hybrid DFT (HSE06) gives TiTaNbHfC4 [#2] an electronic density of states near the Fermi level (within about 0.4 eV) of 0.232 states/eV per atom.
EV93 gives a neutral Pd-on-Sc antisite (site 1 of 3) in Sc5PdNi4 [P4/mmm] (40-atom cell) an electronic density of states near the Fermi level (within about 0.4 eV) of 0.688 states/eV per atom.
DFT (PBEsol) predicts that a neutral missing gold atom (site 4 of 4) in InAu4Si [#2] (supercell size: 36 atoms) has an electronic density of states near the Fermi level (within about 0.4 eV) of 0.322 states/eV per atom.
DFT (PBEsol) gives Y2Hf4C3N3 [P2/m] an electronic density of states near the Fermi level (within about 0.4 eV) of 0.166 states/eV per atom.
DFT (PBEsol) predicts that Cs2OsCl5Br [I4mm] has an electronic density of states near the Fermi level (within about 0.4 eV) of 0.459 states/eV per atom, a spin polarization near the Fermi level of -87.43 % and a largest atomic spin magnetic moment of 1.221 μ_B.
DFT (PBEsol) predicts that a neutral missing tantalum atom in Al4TaTi [#119] (supercell size: 24 atoms) has an electronic density of states near the Fermi level (within about 0.4 eV) of 0.438 states/eV per atom.
HSE12s gives a neutral hafnium-on-iron antisite in PdFe4Hf [#216] (supercell size: 24 atoms) an electronic density of states near the Fermi level (within about 0.4 eV) of 0.374 states/eV per atom, a spin polarization near the Fermi level of -26.93 %, a net spin magnetic moment per cell of 43.37 μ_B and a largest atomic spin magnetic moment of 3.375 μ_B.
BEEF-vdW gives Ca2Pd6Ge3 [P31m] an electronic density of states near the Fermi level (within about 0.4 eV) of 0.474 states/eV per atom.
hybrid DFT (HSE06) predicts that a neutral missing hafnium atom in Ga9Hf2Mg [#123] (supercell size: 24 atoms) has an electronic density of states near the Fermi level (within about 0.4 eV) of 0.345 states/eV per atom.
rVV10 predicts that an indium dopant on a gold site (site 1 of 3) in Au3BaGe [#129] (In doping level: 16.7%) has an electronic density of states near the Fermi level (within about 0.4 eV) of 0.442 states/eV per atom.
MS-B86bl predicts that Zn2PtPd3 [#123] has an electronic density of states near the Fermi level (within about 0.4 eV) of 0.663 states/eV per atom.
AM05 gives a silver dopant on a mercury site in SnHgCu2S2Te2 [#42] (sublattice concentration 1/4) an electronic density of states near the Fermi level (within about 0.4 eV) of 0.285 states/eV per atom.
DFT (PBEsol) predicts that a neutral Cu-on-Mg antisite in MgSc4Ir2Cu [R-3m] (32-atom cell) has an electronic density of states near the Fermi level (within about 0.4 eV) of 0.652 states/eV per atom.
hybrid DFT (HSE06) gives Nb5Si4 [#193] an electronic density of states near the Fermi level (within about 0.4 eV) of 0.412 states/eV per atom.
DFT (r2SCAN) predicts that a selenium dopant on an antimony site (site 3 of 3) in Ga4InAs2Sb3 [#160] (sublattice concentration 1/9) has an electronic density of states near the Fermi level (within about 0.4 eV) of 0.145 states/eV per atom.
BEEF-vdW gives Hf3CoGa3 [C2/m] an electronic density of states near the Fermi level (within about 0.4 eV) of 0.688 states/eV per atom.
HSE12s gives Pt2Rh5 [#139] an electronic density of states near the Fermi level (within about 0.4 eV) of 0.955 states/eV per atom.
r²SCAN+SOC gives a cadmium dopant on a tin site (site 5 of 5) in Sn5Ni5NbZr4 [#160] (sublattice concentration 1/15) an electronic density of states near the Fermi level (within about 0.4 eV) of 0.243 states/eV per atom.
DFT (r2SCAN) predicts that a gold dopant on a cobalt site (site 4 of 4) in AlNiCo8Nb2 [#156] (sublattice concentration 1/24) has an electronic density of states near the Fermi level (within about 0.4 eV) of 0.939 states/eV per atom, a spin polarization near the Fermi level of -42.06 %, a net spin magnetic moment per cell of 40.41 μ_B and a largest atomic spin magnetic moment of 1.925 μ_B.
DFT (r2SCAN) gives a neutral silicon self-interstitial in IrMg2Si2 [#127] (supercell size: 40 atoms) an electronic density of states near the Fermi level (within about 0.4 eV) of 0.168 states/eV per atom.
DFT (PBEsol) predicts that a magnesium dopant on a lanthanum site in rhombohedral perovskite CuLaO3 (Mg doping level: 12.5%) (remark: doubtful) has an electronic density of states near the Fermi level (within about 0.4 eV) of 0.269 states/eV per atom.
DFT (PBEsol) predicts that a zinc dopant on a copper site (next to 4 Al, 4 Cu and 3 Ir) in Al3Cu4Ir3 [#2] (sublattice concentration 1/12) has an electronic density of states near the Fermi level (within about 0.4 eV) of 0.482 states/eV per atom.
DFT (PBEsol) gives AlB2-type VB2 an electronic density of states near the Fermi level (within about 0.4 eV) of 0.388 states/eV per atom.
DFT (PBEsol) predicts that Co2FeMn [#119] (remark: doubtful) has an electronic density of states near the Fermi level (within about 0.4 eV) of 1.181 states/eV per atom, a spin polarization near the Fermi level of -20.76 %, a shear modulus (VRH average) of 138.7 GPa, a VRH Young's modulus of 337.0 GPa, a C11 of 324.4 GPa and a C12 of 154.6 GPa.
r²SCAN+SOC predicts that Ag substituting for Al (11-fold site) in Cu2Al3 [P-3m1] (1 in 18) has an electronic density of states near the Fermi level (within about 0.4 eV) of 0.235 states/eV per atom.
DFT (r2SCAN) predicts that ZnAg2Y3Mg3 [#157] has an electronic density of states near the Fermi level (within about 0.4 eV) of 0.720 states/eV per atom.
DFT (LDA) gives HfYBa2O6 [#225] (remark: doubtful: a missing or small moment may come from starting with too little spin, or none) an electronic density of states near the Fermi level (within about 0.4 eV) of 0.781 states/eV per atom.
MS-B86bl gives a neutral gold-on-gallium antisite (4-fold site) in Ga2ZnAuCa [#44] (supercell size: 25 atoms) an electronic density of states near the Fermi level (within about 0.4 eV) of 0.386 states/eV per atom.
DFT (r2SCAN) gives a neutral copper-on-palladium antisite (site 3 of 5) in CuPd14Ta [#123] (supercell size: 32 atoms) an electronic density of states near the Fermi level (within about 0.4 eV) of 0.916 states/eV per atom.
rev-vdW-DF2 predicts that Pt3TiS3Te5 [#8] has an electronic density of states near the Fermi level (within about 0.4 eV) of 0.312 states/eV per atom.
BEEF-vdW predicts that a titanium dopant on a tantalum site in ZnPd9Ta2 [#123] (sublattice concentration 1/8) (remark: doubtful) has an electronic density of states near the Fermi level (within about 0.4 eV) of 0.330 states/eV per atom.
DFT (PBEsol) gives a selenium dopant on a sulfur site (next to 4 Ni) in Ni5CoS8 [#216] (Se doping level: 12.5%) an electronic density of states near the Fermi level (within about 0.4 eV) of 0.582 states/eV per atom.